1. cation-codoped polar orthorhombic HfO<sub>2</sub> containing Sr (6.25% of cation sites) and W (6.25% of cation sites), zero pressure, single Hf<sub>28</sub>Sr<sub>2</sub>W<sub>2</sub>O<sub>64</sub> SQS realization, uniform (no nucleation or domain walls) switching via Pbcm with through-plane O displacement past the cations: r2SCAN+rVV10 average volume per cation in the transition-state structure 32.95 Å3, calculated electronic band gap (at the transition state) 2.8 eV
2. In-doped polar orthorhombic HfO<sub>2</sub> (Pca2₁) with In on 6.25% of cation sites and charge-compensating vacancies on 1.56% of O sites, biaxially strained (0%) (111) film, single Hf<sub>30</sub>In<sub>2</sub>O<sub>63</sub> SQS, coherent polarization reversal by exchange of the polar and nonpolar spacer layers: r2SCAN+rVV10 (remark: another path to the same state is lower) average volume per cation in the transition-state structure 34.80 Å3, calculated electronic band gap (at the transition state) 3.9 eV
3. polar orthorhombic (Pca21) HfO2 with uncompensated vacancies on 1.56% of the O sites, clamped to the polar phase's (001) plane at 0% biaxial strain, in its own lowest orientation, Hf32O63 cell: r2SCAN+rVV10 cell volume normalised by the number of cation sites 33.02 Å3, σ<sub>∥</sub> (mean in-plane stress, tensile positive) 0.0 GPa
4. oxygen-doped wurtzite Al<sub>0.75</sub>Sc<sub>0.25</sub>N (6.25% of the anion sites) with 2.08% compensating cation vacancies, uniform switching path through layered-hexagonal, (0001) film, ε<sub>biax</sub> = +3%, one quasirandom Al<sub>35</sub>Sc<sub>12</sub>N<sub>45</sub>O<sub>3</sub> cell: r2SCAN+rVV10 average volume per cation in the transition-state structure 20.63 Å3, c/a ratio in the transition-state geometry 1.304, calculated electronic band gap (at the transition state) 2.3 eV
5. AlN (wurtzite), Li content 8.33% and Ta content 8.33% of cation sites, σ = 0, Al<sub>40</sub>Li<sub>4</sub>Ta<sub>4</sub>N<sub>48</sub> SQS (one configuration), lowest path found for P reversal of 48 f.u., no constraint on the path: r2SCAN+rVV10 average volume per cation in the transition-state structure 21.78 Å3, c/a ratio in the transition-state geometry 1.583, calculated electronic band gap (at the transition state) 1.3 eV
6. layered hexagonal (held flat) GaN with Sr on 8.33% of the cation sites and Hf on 8.33% of the cation sites, stress-free, one quasi-random Ga40Sr4Hf4N48 cell: r2SCAN+rVV10 cell volume normalised by the number of cation sites 23.95 Å3, lattice constant ratio (c/a) 1.387
7. Sc-doped polar orthorhombic Hf<sub>0.5</sub>Zr<sub>0.5</sub>O<sub>2</sub> (Pca2₁) with Sc on 12.5% of cation sites and charge-compensating vacancies on 3.12% of O sites, (111) film with ε<sub>xx</sub> = ε<sub>yy</sub> = 0% in the film plane, one Hf<sub>14</sub>Zr<sub>14</sub>Sc<sub>4</sub>O<sub>62</sub> SQS supercell, all polar units switched together via the tetragonal phase: r2SCAN+rVV10 average volume per cation in the transition-state structure 33.35 Å3, calculated electronic band gap (at the transition state) 4.3 eV
8. GaN (wurtzite), Be content 4.17% and Ge content 4.17% of cation sites, σ = 0, Ga<sub>44</sub>Be<sub>2</sub>Ge<sub>2</sub>N<sub>48</sub> SQS (one configuration), lowest path found for P reversal of 48 f.u., no constraint on the path: r2SCAN+rVV10 average volume per cation in the transition-state structure 22.82 Å3, c/a ratio in the transition-state geometry 1.650, calculated electronic band gap (at the transition state) 2.3 eV
9. Er-doped polar orthorhombic ZrO<sub>2</sub> (Pca2₁) with Er on 6.25% of cation sites and charge-compensating vacancies on 1.56% of O sites, coherent with the (001) plane of the polar phase at +2% biaxial strain, in its own most stable orientation, one SQS supercell (Zr<sub>30</sub>Er<sub>2</sub>O<sub>63</sub>): r2SCAN+rVV10 cell volume normalised by the number of cation sites 34.96 Å3, σ<sub>∥</sub> (mean in-plane stress, tensile positive) 5.6 GPa
10. rock salt Zn0.67Mg0.33O with Se on 4.17% of the anion sites, fully relaxed, single Zn<sub>32</sub>Mg<sub>16</sub>O<sub>46</sub>Se<sub>2</sub> SQS: r2SCAN+rVV10 cell volume normalised by the number of cation sites 19.79 Å3
11. layered hexagonal (held flat) GaN with Li on 16.7% of the cation sites and Nb on 16.7% of the cation sites, stress-free, one quasi-random Ga32Li8Nb8N48 cell: r2SCAN+rVV10 cell volume normalised by the number of cation sites 22.66 Å3, lattice constant ratio (c/a) 1.362
12. (Al, Cl)-codoped Pbcn Hf<sub>0.5</sub>Zr<sub>0.5</sub>O<sub>2</sub> with 6.25% of the cations replaced by Al and 3.12% of the anions by Cl, fully relaxed, single Hf<sub>15</sub>Zr<sub>15</sub>Al<sub>2</sub>O<sub>62</sub>Cl<sub>2</sub> SQS: r2SCAN+rVV10 cell volume normalised by the number of cation sites 36.08 Å3
13. Hf<sub>0.75</sub>Zr<sub>0.25</sub>O<sub>2</sub> in the polar orthorhombic phase (space group Pca2_1, No. 29) with uncompensated V_O on 6.25% of O sites, zero pressure, single Hf<sub>24</sub>Zr<sub>8</sub>O<sub>60</sub> SQS realization, uniform (no nucleation or domain walls) switching via Pbcm with through-plane O displacement past the cations: r2SCAN+rVV10 average volume per cation in the transition-state structure 31.91 Å3, calculated electronic band gap (at the transition state) 1.5 eV
14. zinc blende Zn0.67Mg0.33O with In on 4.17% of the cation sites and compensating vacancies on 2.08% of the cation sites, stress-free, one quasi-random Zn29Mg16In2O48 cell: r2SCAN+rVV10 cell volume normalised by the number of cation sites 23.75 Å3
15. polar orthorhombic (Pca21) HfO2 with La on 6.25% of the cation sites and Ta on 6.25% of the cation sites, clamped to the polar phase's (001) plane at -2% biaxial strain, in its own lowest orientation, one quasi-random Hf28La2Ta2O64 cell: r2SCAN+rVV10 cell volume normalised by the number of cation sites 33.68 Å3, σ<sub>∥</sub> (mean in-plane stress, tensile positive) -1.1 GPa
16. cation-codoped polar orthorhombic ZrO<sub>2</sub> containing Si (3.12% of cation sites) and Ce (3.12% of cation sites), zero external stress, single Zr<sub>30</sub>SiCeO<sub>64</sub> SQS cell, concerted ferroelectric switching via tetragonal geometry: r2SCAN+rVV10 average volume per cation in the transition-state structure 34.22 Å3, calculated electronic band gap (at the transition state) 2.4 eV
17. (La, Nb):ZrO<sub>2</sub>, antipolar orthorhombic Pbca, La/(all cations) = 6.25%, Nb/(all cations) = 6.25%, coherent with the (001) plane of the polar phase at 0% biaxial strain, in its own most stable orientation, one SQS supercell (Zr<sub>28</sub>La<sub>2</sub>Nb<sub>2</sub>O<sub>64</sub>): r2SCAN+rVV10 cell volume normalised by the number of cation sites 34.18 Å3, σ<sub>∥</sub> (mean in-plane stress, tensile positive) 0.0 GPa
18. polar orthorhombic (Pca21) ZrO2 with Sc on 6.25% of the cation sites and V on 6.25% of the cation sites, stress-free, one quasi-random Zr28Sc2V2O64 cell, uniform polarization reversal with the polar and spacer layers swapping roles: r2SCAN+rVV10 average volume per cation in the transition-state structure 33.84 Å3, calculated electronic band gap (at the transition state) 2.4 eV